{"compound": "short-circuited W(110)/Pca2_1-Hf₀.₅Zr₀.₅O₂(001)/W(110) heterostructure", "system": "8 cation planes thick, ordered alloy, bcc W strained to fit the film, abrupt single-domain model, polarization counted from cubic fluorite, polarized from bottom to top, with one added H atom between cation planes 2 and 3 from the bottom, one per 79 Å², neutral cell, planes counted from the interface that the polarization points away from", "method": "r2SCAN+rVV10", "remark": "not checked against measurements", "cation–anion polar displacement along the film normal in cation plane 2 [angstrom]": 0.26, "cation–anion polar displacement along the film normal in cation plane 3 [angstrom]": 0.33, "cation–anion polar displacement along the film normal in cation plane 4 [angstrom]": 0.33, "cation–anion polar displacement along the film normal in cation plane 5 [angstrom]": 0.33, "cation–anion polar displacement along the film normal in cation plane 6 [angstrom]": 0.33, "cation–anion polar displacement along the film normal in cation plane 7 [angstrom]": 0.34}